{"compound": "Ag2TaSbO6", "space_group": "R-3, #148", "method": "PBE0", "remark": "doubtful: it includes the strain energy of another functional's geometry", "formation energy referenced to the R-3c phases of AgTaO3 and AgSbO3 [meV/atom]": -25.62}